DFT results

crystal	symmetry	system	functional	onsite force constant Φii of the boron atom along any direction [eV/Å²]
3C-SiC	F-43m	interstitial B, charge +3	r2SCAN	11.6